formula	case	functional	remark	removal energy at the easiest site found, with any ligands taken from the surface [eV]
Mo(110), with half a layer of O in threefold hollows (2×1), after adsorbing 14.3 Cl per nm²	removal of one surface atom as MoOCl4(g), 1.12 nm² cell	r²SCAN+rVV10	not checked against measurements; a rebuilt layer, which a real surface needn't reach; an upper bound	2.25
initially bare Al(100), after adsorbing 12.6 H per nm²	removal of one surface atom as Al(g), 1.27 nm² cell	rev-vdW-DF2//r²SCAN+rVV10	not checked against measurements; an upper bound	3.99
rearranged form of fluorinated rutile TiO2(110), with terminal F and bridging F, after replacing 0.9 O per nm² by 2 F each	removal of one surface atom as TiF4(g), periodic surface cell, 1.15 nm² in area	HSE06//r²SCAN+rVV10	not checked against measurements; an upper bound; sensitive to the slab's thickness	1.92
O adsorbed on clean Cu(100), coverage 7.9 nm⁻²	removal of one surface atom as CuO(g), periodic surface cell, 1.01 nm² in area	rev-vdW-DF2//r²SCAN+rVV10	not checked against measurements; an upper bound	4.94
F-bearing a-SiO2 + 2.8 HF(ads)/nm² in a rearranged geometry	removal of one surface atom as SiF4(g), periodic surface cell, 1.45 nm² in area	rev-vdW-DF2//r²SCAN+rVV10	not checked against measurements; a rebuilt layer, which a real surface needn't reach; an upper bound; one patch of a glass that a learned potential made	1.42
Si(110) with a full top-site H termination (one H per top Si atom) after adsorbing 3.2 H per nm²	removal of one surface atom as SiH3(g), periodic surface cell, 1.25 nm² in area	HSE06//r²SCAN+rVV10	not checked against measurements; a rebuilt layer, which a real surface needn't reach; an upper bound	2.88
β-Si3N4(0001) with 6.0 NH2 and 6.0 NH per nm², after adsorbing 4.0 HCl per nm²	removal of one surface atom as SiCl4(g), 1.50 nm² cell	r²SCAN+rVV10	not checked against measurements; an upper bound	4.40
initially bare amorphous Al2O3, after adsorbing 9.9 HCl per nm²	removal of one surface atom as H2O(g), 1.11 nm² cell	rev-vdW-DF2//r²SCAN+rVV10	not checked against measurements; a rebuilt layer, which a real surface needn't reach; an upper bound; one patch of a glass that a learned potential made	1.08
rearranged bare monoclinic HfO2(001) after adsorption of 11.4 HCl/nm²	removal of one surface atom as HfCl4(g), periodic surface cell, 1.05 nm² in area	rev-vdW-DF2//r²SCAN+rVV10	not checked against measurements; a rebuilt layer, which a real surface needn't reach; an upper bound	2.05
monolayer MoS2, after replacing 0.7 S per nm² by 2 O each	removal of one surface atom as SO(g), 1.40 nm² cell	rev-vdW-DF2//r²SCAN+rVV10	not checked against measurements; an upper bound	3.67
H/InP(110) with 4.1 H atoms nm⁻² adsorbed on the originally clean surface	removal of one surface atom as InH(g), periodic surface cell, 1.47 nm² in area	HSE06//r²SCAN+rVV10	not checked against measurements; an upper bound	3.80
Cl-terminated Si0.5Ge0.5(100)-(2×1) (one Cl per dimer atom) after adsorption of 1.6 O atoms/nm²	removal of one surface atom as GeCl(g), periodic surface cell, 1.23 nm² in area	RPBE//r²SCAN+rVV10	not checked against measurements; a rebuilt layer, which a real surface needn't reach; an upper bound; one random arrangement of the alloy	3.05
F/RuAl(110) with 12.0 F atoms nm⁻² adsorbed on the originally clean surface	removal of one surface atom as RuF5(g), periodic surface cell, 1.00 nm² in area	RPBE//r²SCAN+rVV10	not checked against measurements; a rebuilt layer, which a real surface needn't reach; an upper bound; r2SCAN+rVV10's magnetism here may be an artefact	11.94
Ge(100) slab with Cl surface coverage of 4.7 atoms per square nanometre, built from the bare p(2×2) surface with buckled dimers	removal of one surface atom as GeCl2(g), periodic surface cell, 1.28 nm² in area	r²SCAN+rVV10	not checked against measurements; an upper bound	3.61
rearranged fluorinated β-Ga2O3(010) surface (terminal and bridging F) at an adsorbed HF coverage of 1.5 nm⁻²	removal of one surface atom as GaF3(g), periodic surface cell, 1.37 nm² in area	HSE06//r²SCAN+rVV10	not checked against measurements; a rebuilt layer, which a real surface needn't reach; an upper bound	3.06
AlN(10-10), with one OH on each top Al and one H on each top N, after adsorbing 1.1 HCl per nm²	removal of one surface atom as NH3(g), 0.93 nm² cell	rev-vdW-DF2//r²SCAN+rVV10	not checked against measurements; an upper bound; the starting surface has a lower form	-0.34
hydroxylated wurtzite ZnO(0001) (5.6 bridging OH nm⁻²) after Br substitution of 1.8 OH nm⁻²	removal of one surface atom as ZnBr2(g), periodic surface cell, 1.08 nm² in area	RPBE//r²SCAN+rVV10	not checked against measurements; a rebuilt layer, which a real surface needn't reach; an upper bound; the polar slab has an unscreened field	2.97
H/NiAl(110) with 4.3 H atoms nm⁻² adsorbed on the originally clean surface	removal of one surface atom as AlH3(g), periodic surface cell, 0.92 nm² in area	rev-vdW-DF2//r²SCAN+rVV10	not checked against measurements; an upper bound	4.63
H adsorbed on clean Pt(111), coverage 11.2 nm⁻²	removal of one surface atom as PtH(g), periodic surface cell, 0.80 nm² in area	r²SCAN+rVV10	not checked against measurements; an upper bound	5.66
initially bare TiN(111), ending in Ti, after replacing 3.2 N per nm² by 3 Cl each	removal of one surface atom as TiCl4(g), periodic surface cell, 0.93 nm² in area	r²SCAN+rVV10	not checked against measurements; an upper bound; r2SCAN+rVV10's magnetism here may be an artefact	7.78
F-substituted a-InGaZnO4 (initially bare, 7.7 O nm⁻² replaced, 2 F for each)	removal of one surface atom as GaF3(g), periodic surface cell, 1.16 nm² in area	HSE06//r²SCAN+rVV10	not checked against measurements; a rebuilt layer, which a real surface needn't reach; an upper bound; one patch of a glass that a learned potential made	2.69
initially clean GaN(10-10) with 9.1 adsorbed HCl molecules per nm²	removal of one surface atom as NH3(g), periodic surface cell, 0.99 nm² in area	rev-vdW-DF2//r²SCAN+rVV10	not checked against measurements; a rebuilt layer, which a real surface needn't reach; an upper bound	0.74
H adsorbed on clean Ru(0001), coverage 4.0 nm⁻²	removal of one surface atom as Ru(g), periodic surface cell, 0.76 nm² in area	r²SCAN+rVV10	not checked against measurements; an upper bound	8.44
surface-hydroxylated hexagonal La2O3(0001) with a rearranged, OH-bearing structure, after adsorption of 0.8 × 10¹⁴ HF molecules/cm²	removal of one surface atom as H2O(g), periodic surface cell, 1.20 nm² in area	RPBE//r²SCAN+rVV10	not checked against measurements; a rebuilt layer, which a real surface needn't reach; an upper bound	0.75